optB88-vdW run on Hf₂PTe₂ (space group R3̄m), on the lattice of Hf2PSe2 finished: frequency of the lowest Γ-point optical mode (negative values denote imaginary frequencies) = 79.89 cm⁻¹
DFT-r2SCAN run on Ba₂GeO₄ (space group I4/mmm), +1% uniaxial strain along [001] finished: cell volume per atom = 14.9 Å^3/atom
DFT-r2SCAN run on PbZn₃Se₃Te (space group Pmm2) finished: cell volume per atom = 27.8 Å^3/atom
DFT-HSE06 run on WMoRuNi (space group Pmm2) finished: E_form = 0.14 eV/atom
SevenNet-0 (machine-learned potential) run on Al₃BSbAs₃ (space group Amm2) finished: bulk modulus = 69 GPa
optB86b-vdW run on HfZn₂ (space group P3̄m1) finished: E_form = -0.14 eV/atom
MACE-MPA-0 (machine-learned potential) run on Sb₂Al₃P₅ (space group I4̄m2), at 3 GPa finished: frequency of the lowest Γ-point optical mode (negative values denote imaginary frequencies) = -43.97 cm⁻¹
DFT-HSE06 run on NaLaHgBr₆ (space group P312), at 1 GPa finished: computed Eg (direct) = 3.412 eV